{"compound": "ordered GaSe₀.₇₅S₀.₂₅", "space_group": "Cm, #8", "system": "50% unlike-species pairs, Cm ordering", "method": "PBEsol+D3(BJ)", "remark": "doubtful: it includes the strain energy of another functional's geometry", "total energy minus that of the Cm configuration in which 39% of pairs are unlike [meV/atom]": -3.001}
{"compound": "Hg₃ZnMg₂Sr₂Si₄", "space_group": "Pm, #6", "method": "HSE06", "remark": "doubtful: it includes the strain energy of another functional's geometry", "total energy minus that of the Cm configuration in which 39% of pairs are unlike [meV/atom]": 0.530}